Calculated properties

crystal, symmetry, case, theory, remark, result, measured
ZrSn15O32, Fmmm, (001) surface, r²SCAN, -, surface energy σ 1.39 J/m^2, -
CsPbIBr2, Pnma, -, r²SCAN, -, cell volume per atom 41.4 Å³/atom, -
LuP3O9, Cc, -, r²SCAN, -, crystallographic density Dx 3.67 g/cm^3; ΔE vs. competing phases 11 meV/atom; cohesive energy Ec 5.76 eV atom⁻¹, -
FeZn, P4/nmm, -, r²SCAN, -, crystallographic density Dx 7.87 g/cm^3; ΔE vs. competing phases 43 meV/atom; density of states at the Fermi level 0.45 per eV per atom, -
In₂GeSe, I4̄2d, -, DD-r²SCANH with spin-orbit coupling, -, excess of the smallest direct bandgap over the fundamental bandgap at the DD-r2SCANH level 0.00 eV, -
Nb2CAs MAX phase, P63/mmc, (0001) surface, r²SCAN, -, vacuum work function 5.43 eV, -
ordered Mg₀.₅Hg₀.₅Te, R3m, -, DD-r²SCANH with spin-orbit coupling, -, excess of the smallest direct bandgap over the fundamental bandgap at the DD-r2SCANH level 0.00 eV, -
Hf₄CuSi₄, C2/m, (0 0 1) face, r²SCAN, -, surface energy σ 2.00 J/m^2, -
Cu8Be15Ga8SnTe32, P-4, -, HSEsol, -, computed band gap 0.80 eV, -
CsSbSe2, P21/c, -, HSE, -, computed lowest direct bandgap 2.19 eV; computed energy gap including spin-orbit interaction 1.89 eV, -
RaMn₂P₂, I4/mmm, -, r²SCAN, -, maximum local magnetic moment 3.75 μB; μ_0M_s 0.00 T; energy gain of the FM state over the most stable alternative spin configuration -509 meV per magnetic atom, -
SrB₄S₇, Pmn2₁, -, r²SCAN, -, cell volume per atom 16.2 Å³/atom, -
Tm₃Pd₄Ge₄, Immm, (1 2 1) face, r²SCAN, "on (121), with the saddle 0.69 eV below the gas", DFT-r2SCAN reaction barrier for H₂S dissociation starting from the free molecule and clean surface 0.00 eV, -
colquiriite-type LiCaGaF₆, -, -, HSE, -, computed band gap 9.08 eV, -
AgO, P2₁/c, -, HSE, -, computed band gap 1.07 eV, band gap 0.7 eV (monoclinic)
ordered MoTe₀.₅Se₁.₅, P3m1, -, r²SCAN+D4, -, total magnetic moment per atom 0.00 μ_B/atom, -
Fe₆Ga₂B, Fm3̄m, -, r²SCAN, -, maximum local magnetic moment 2.47 μB; μ_0M_s 1.61 T; magnitude of the spin polarisation P at the Fermi energy 59 %, -
hexagonal perovskite Ba₃MgRu₂O₉, -, -, r²SCAN, -, bulk modulus B 118 GPa, -
Sr₈Bi₅I, I4̄, -, r²SCAN, -, cell volume per atom 37.9 Å³/atom, -
NaCu2O2, Pnma, -, r²SCAN, -, bulk modulus B 74 GPa, -
Cu5As2, Ibam, (110) surface, RPBE, -, ΔE_H (RPBE) 0.01 eV; adsorption energy of OH calculated with the RPBE functional 0.37 eV; energy of adsorption of H minus that of OH using the Hammer–Hansen–Nørskov revised PBE (RPBE) functional -0.36 eV, -
NdAsO₄, P2₁/c, -, r²SCAN, -, crystallographic density Dx 5.89 g/cm^3; ΔE vs. competing phases 9 meV/atom, -
NiCoAs₂S₂, P2₁, -, r²SCAN, -, shear modulus μ 87 GPa; E-modulus 211 GPa, -
AgCd2GaSe2S2, Fmm2, "neutral Cd vacancy, Cd-rich", r²SCAN+rVV10, -, formation energy 3.37 eV, -